Simulation summary

DFT-r2SCAN gives the Al_Mo–P_Mo defect pair in Mo (Im3̄m) (108-site supercell, 4.47 Å apart, on lattice sites 4.46 Å apart, sharing 2 host neighbours) a nearest P–Mo separation of 2.72 Å and an offset Δr(P) from the lattice site of 0.01 Å.